- zinc-blende SiC, Cd_{C}, 1 × 10^20 defects per cm^3, each with charge +1 and 3 unpaired electrons, no phonon scattering by free carriers: PBEsol (partly with r2SCAN force constants) + T-matrix and Boltzmann transport (remark: the same calculation in r2SCAN missed its lab check on dopants that give free carriers; the defect's scattering is probably a little low; leaves out scattering by the defect's spin or reorientation; may not be converged in the phonon mesh; from a small supercell, whose images affect the defect strongly) κ_L reduction at 300 K 66 %, increase in thermal resistivity at 300 K 4.0 m K/kW